First-principles data

1. amorphous In-Ga-Zn oxide (In:Ga:Zn = 1:3:2), Ga atom (bonded to 4 O; 3.70 Å from the defect) at an O vacancy (charge +2; the missing O was bonded to 1 In, 1 Ga and 2 Zn; nearest metals Ga at 1.9 Å, Zn at 2.3 Å, Zn at 2.3 Å, In at 2.8 Å and Zn at 3.4 Å): HSE06 on r²SCAN geometries (remark: such values missed their lab check; a learned potential made the glass) ⁷¹Ga NMR quadrupolar coupling parameter C_Q 24.3 MHz
2. reaction Ru(CH2CHCH2)2(cod)* → Ru(CH2CHCH2)(CH2CCH2)(cod)* + H* on Ru(0001) precovered with 7.5 CO per nm², 1.59 nm² cell, cod: 1,5-cyclooctadiene: harmonic transition-state theory on optB88-vdW//rev-vdW-DF2 (remark: the same calculation in rev-vdW-DF2 missed its lab check on clean surfaces' barriers; may be too fast, as any rise to the separated fragments isn't counted) log10 kf(200 °C) in s⁻¹ 7.4, log10 kf(300 °C) in s⁻¹ 8.4, log10 kf(400 °C) in s⁻¹ 9.2
3. amorphous gallium zinc oxide with an atomic Ga:Zn ratio of 5:1, O atom (of a hydroxyl; neighbours Ga at 1.97 Å (which has 4 O), Ga at 2.22 Å (5 O), Zn at 2.22 Å (5 O); H at 0.972 Å; 0.97 Å from the defect) at interstitial H (charge -1; as a hydroxyl; nearest metals Ga at 2.2 Å, Zn at 2.5 Å, Ga at 2.5 Å, Ga at 2.7 Å and Ga at 3.1 Å): LAK ΔSCF on r²SCAN geometries (remark: a learned potential made the glass; metals trap two of the electrons; includes a lasting rearrangement of the glass; without the cell's charged background, about 0.2 eV higher per unit of positive charge) ΔEB(O 1s) with respect to the pristine-film O average 0.24 eV
4. fluorinated monoclinic HfO2(-111), with 18.3 F per nm², after adding 3.1 HF per nm², one impact of a neutral 25 eV Ar atom, incident along the normal, on a line that passes 1.60 Å from F 2.5 Å below the top and 0.76 Å from F 3.6 Å below the top, slab at 0 K, depths below the host's highest atom, negative above it: r²SCAN molecular dynamics (remark: one trajectory, not a mean) instantaneous depth of the bombarding particle 1.2 fs into the trajectory -2.50 angstrom, instantaneous depth of the bombarding particle 7.1 fs into the trajectory -1.85 angstrom, instantaneous depth of the bombarding particle 13 fs into the trajectory -1.20 angstrom, instantaneous depth of the bombarding particle 18.9 fs into the trajectory -0.55 angstrom, instantaneous depth of the bombarding particle 24.9 fs into the trajectory 0.10 angstrom, instantaneous depth of the bombarding particle 30.8 fs into the trajectory 0.74 angstrom
5. (101)-oriented alpha-cristobalite SiO2 with 4.9 Q3 Si-OH surface sites per nm², band of the antisymmetric Si-O stretch of O bonded to two Si (one mode per cell) at the reacting site before the step O-SiMe3* + MoO2Cl2 → O-MoO2Cl* + SiMe3Cl (earlier: SiMe3(NMe2) binds at O-H and loses NMe2 as HNMe2), 1.6 nm² cell: r²SCAN+rVV10 (remark: such values missed their lab check in r2SCAN+rVV10) harmonic normal-mode frequency 1085 cm-1, harmonic band position after H → D exchange 1085 cm-1
6. amorphous gallium zinc oxide with an atomic Ga:Zn ratio of 1:5, O atom (neighbours Ga at 1.85 Å (which has 4 O), Zn at 1.91 Å (4 O), Zn at 1.98 Å (3 O); 2.44 Å from the defect) at an O vacancy (charge 0; the missing O was bonded to 1 Ga and 3 Zn; nearest metals Zn at 1.3 Å, Zn at 1.6 Å, Zn at 1.8 Å, Ga at 2.3 Å and Zn at 3.3 Å): r²SCAN with a full core hole (remark: such values missed their lab check; a learned potential made the glass) O K-edge XANES onset shift (same atom, with defect minus without) -0.33 eV, O K-edge XANES centroid shift (same atom, with defect minus without) 0.06 eV
7. one silver atom incorporated substitutionally on the titanium sublattice 1.3 Å beneath the C49-TiSi2(021) surface terminated by silicon, axes a < c < b, Ag relaxes off the site: RPBE on rescaled rev-vdW-DF2 geometries (remark: the same calculation in rev-vdW-DF2 missed its lab check on pure metals; the real surface would probably be partly covered by its own adatoms) substitutional formation energy E_form (Ag supplied by solid silver, Ti removed to solid titanium) 2.37 eV, segregation energy ΔE_seg referenced to a like site 4.5 Å beneath the surface (negative values favour this site) -1.70 eV
8. ZrSi2 (Cmcm), cleavage on the (100) plane, C49 structure, axes c < a < b, a cut that shares one atomic plane's atoms between the two sides, with 1 Zr and 1 Si per cell outermost on one side and 1 Zr and 3 Si per cell on the other: r²SCAN longitudinal modulus along the plane normal 249 GPa
9. the reaction CH3* → CH2* + H* on Ir(211) precovered with 8.2 CH3 per nm², 1.09 nm² cell: rev-vdW-DF2 (remark: this method missed its lab check on clean surfaces' barriers; the layer rearranges into a higher form than its reference, and a lower one may exist; the barrier may be too high, as the path starts above the reactants' lowest state) activation energy of the reverse reaction from the separately adsorbed products 0.64 eV
10. hexagonal La2O3 (P-3m1), N on O's site next to Sr on La's site, charge +3, spin 1/2, on the O site with 4 La at a mean 2.39 Å, about C1 symmetry, nucleus: La with 7 O at 2.34 to 2.78 Å, 3.78 Å from the atom with the most spin, mean of 2 alike: HSE (remark: the isotropic part lacks core polarization) isotropic hyperfine constant a_iso of ¹³⁹La 12.8 MHz, anisotropic ¹³⁹La hyperfine coupling constant b (A∥ = a + 2b) 2.60 MHz
11. a single Cl adatom on Rh(111): GGA-PBEsol adatom–Rh bond length (shortest) at the lowest-barrier diffusion transition state 2.35 angstrom, saddle-point height over the outermost atom of the clean surface, lowest-energy hopping path 1.95 angstrom, net Bader charge at the saddle point of the lowest-energy hopping path -0.36 e, absolute Hirshfeld spin moment of the adatom at the saddle point of the easiest hop 0.00 μ_B
12. InGaZnO4 in a low-density amorphous state at 5.24 g/cm³, O atom (bonded to 2 In, 1 Ga and 1 Zn; 2.73 Å from the defect) at an O vacancy with one H 3.1 Å away (charge -1; as H on metal; the missing O was bonded to 1 In, 2 Ga and 1 Zn; the metals nearest to the vacant site are Zn at 1.6 Å, In at 2.0 Å, Ga at 2.3 Å, In at 3.2 Å and Ga at 3.4 Å): r²SCAN (remark: such values missed their lab check; a learned potential made the glass; it may ionize in a larger cell; metals trap two of the electrons, and in HSE06 such forms are almost never as stable as charge +1) ¹⁷O C_Q 2.76 MHz, asymmetry parameter of the nuclear quadrupole interaction 0.69